Computed values

Q: What does HSE12s give for tetragonal AlGaSe5 [I-4, tetragonal] (at 1 GPa)?
A: The calculated E_gap is 2.38 eV.